Calculated properties

TaNi2Al, (110) film, about 13 Å thick, with Co for the outermost Ni; DFT (PBEsol); work function Φ 4.6 eV
Rh2CoAl intermetallic (#225), (110) facet, t_film = 8.3 Å; DFT-LDA; N(E) within ~0.2 eV of E_F 1.390 states/eV per atom; largest atomic spin magnetic moment 1.957 μ_B
V2Fe4Ni3Pt3 (I4/mmm); optPBE-vdW; net magnetic moment μ 1.0 μB/atom
Fe15Ni intermetallic (#221), Vac_{Fe}^{×} center (site 4 of 4), simulation box of 32 atoms; r2SCAN+rVV10 (remark: doubtful); total magnetization of the cell 79.54 μ_B